* Sr3AlSb3 [Cmce, #64], (2 0 1) slab, terminated by Sr over Sb, Sr, Sb, Al, Sr, Sb and Sr, from the bulk band edges: r2SCAN+rVV10 ionization potential 3.61 eV
* Ag2GaBSe4 [I-4, #82], (1 0 1) slab, terminated by Ag over Se and Ag, from the bulk band edges: HSE ionization potential 5.56 eV
* Rb2CuBr2Cl2 [Cmce, #64], (0 0 1) slab, terminated by Cl over Rb2CuBr2, from the bulk band edges: HSE ionization potential 7.35 eV
* potassium tetrachloropalladate(II) (K2PdCl4) [P4/mmm, #123], (1 1 1) slab, terminated by Cl over K2PdCl2, from the bulk band edges: r2SCAN+rVV10 ionization potential 6.29 eV
* Sr6BiFe(BO3)6 [R-3, #148], (31-42) slab, terminated by 2 O over O, from the bulk band edges: r2SCAN+U ionization potential 5.45 eV
* Ag2AlBSe4 [I-4], (101) surface, ending in Ag over Se, from the bulk band edges: HSE ionization potential 5.84 eV
* BaSr3Ti4O12 [I4mm], (100) surface, ending in half a plane of Ti4O8 over BaSr3O4, from the bulk band edges: HSE ionization potential 6.49 eV
* Sr3EuRhO6 [R-3c, #167], (02-21) slab, terminated by O (out of SrEuO2) over O, Sr2Rh, O, O and SrEuO2, from the bulk band edges: HSE ionization potential 5.37 eV